DFT results

HSE06 on r2SCAN geometries gives an O atom (bonded to 2 In, 1 Ga and 1 Zn; 3.86 Å from the defect) at an O vacancy holding two H (charge +2; as one H on metal and a hydroxyl; the missing O was bonded to 2 In, 1 Ga and 1 Zn; nearest metals In at 2.0 Å, Zn at 2.1 Å, Ga at 2.3 Å, In at 2.8 Å and Zn at 3.2 Å) in amorphous-phase InGaZnO₄ (remark: such values missed their lab check; a learned potential made the glass) a quadrupole coupling C_Q of ¹⁷O of -2.51 MHz.
DFT-r2SCAN predicts that an O atom (bonded to 1 In and 2 Zn; 3.63 Å from the defect) at an O vacancy (charge +2; the missing O was bonded to 2 In, 1 Ga and 1 Zn; nearest metals Ga at 2.1 Å, In at 2.4 Å, In at 2.5 Å, Zn at 2.7 Å and In at 3.0 Å) in amorphous oxide with a metal composition of In:Ga:Zn = 4:2:3 (remark: such values missed their lab check; a learned potential made the glass) has a quadrupole coupling C_Q of ¹⁷O of 5.53 MHz and a field-gradient asymmetry η of 0.17.
LAK on r2SCAN geometries gives an O atom (bonded to 3 In and 1 Zn; to 3 In without the defect; 3.01 Å from the defect) at an O vacancy holding one H (charge -1; as H on metal; the missing O was bonded to 1 In and 2 Ga; nearest metals Ga at 1.9 Å, In at 2.0 Å, Ga at 2.7 Å, Zn at 3.1 Å and Zn at 3.3 Å) in amorphous In-Ga-Zn oxide (In:Ga:Zn = 2:1:1) (remark: such values missed their lab check; a learned potential made the glass; it may ionize in a larger cell; metals trap two of the electrons, and in HSE06 such forms are almost never as stable as charge +1) a quadrupole coupling C_Q of ¹⁷O of 2.29 MHz.
HSE06 on r2SCAN geometries gives an O atom (bonded to 2 Ga and 1 Zn; 3.97 Å from the defect) at an O vacancy holding one H (charge -1; as H on metal; the missing O was bonded to 3 Ga and 1 Zn; nearest metals Ga at 2.0 Å, Ga at 2.2 Å, Ga at 2.4 Å, Zn at 2.4 Å and Ga at 3.0 Å) in amorphous oxide with a metal composition of In:Ga:Zn = 1:3:2 (remark: such values missed their lab check; a learned potential made the glass; it may ionize in a larger cell; metals trap two of the electrons, and in HSE06 such forms are almost never as stable as charge +1; includes a lasting rearrangement of the glass) a quadrupole coupling C_Q of ¹⁷O of 5.27 MHz.
LAK on r2SCAN geometries gives an O atom (bonded to 3 In and 1 Zn; 3.49 Å from the defect) at interstitial H (charge -1; as H on metal; nearest metals Zn at 1.7 Å, In at 1.8 Å, Zn at 3.0 Å, In at 3.2 Å and In at 3.3 Å) in amorphous In-Zn oxide (In:Zn = 2:1) (remark: such values missed their lab check; a learned potential made the glass; usually not the lowest form at this charge) a quadrupole coupling C_Q of ¹⁷O of -1.78 MHz.
HSE06 on r2SCAN geometries gives an O atom (bonded to 1 In and 3 Zn; to 2 In and 3 Zn without the defect; 3.56 Å from the defect) at interstitial H (charge -1; as a hydroxyl; nearest metals In at 2.3 Å, Zn at 2.4 Å, Zn at 2.6 Å, In at 2.7 Å and Zn at 2.7 Å) in amorphous indium-zinc oxide (1:3 In:Zn) (remark: such values missed their lab check; a learned potential made the glass; it may ionize in a larger cell; metals trap two of the electrons, and in HSE06 such forms are almost never as stable as charge +1) a quadrupole coupling C_Q of ¹⁷O of 0.90 MHz.
LAK on r2SCAN geometries predicts that an O atom (bonded to 2 Ga and 1 Zn; 3.70 Å from the defect) at interstitial H (charge -1; as a hydroxyl; nearest metals Ga at 2.5 Å, In at 2.7 Å, In at 3.0 Å, In at 3.0 Å and In at 3.3 Å) in amorphous oxide with a metal composition of In:Ga:Zn = 3:1:1 (remark: such values missed their lab check; a learned potential made the glass; it may ionize in a larger cell; metals trap two of the electrons, and in HSE06 such forms are almost never as stable as charge +1; includes a lasting rearrangement of the glass) has a quadrupole coupling C_Q of ¹⁷O of 4.57 MHz.